Compound	Space group	Theory	Result
Ti$_{6}$TaRu$_{7}$	#148	r2SCAN	ρ$_{calc}$ 9.54 g cm⁻³; formation energy with respect to competing phases -1 meV atom⁻¹; cohesion energy 6.51 eV per atom; D(E$_{F}$) 0.25 per eV per atom
NaAg$_{3}$Bi$_{3}$AuCr$_{16}$O$_{56}$	#79	r2SCAN	ρ$_{calc}$ 4.08 g cm⁻³; cohesion energy 4.51 eV per atom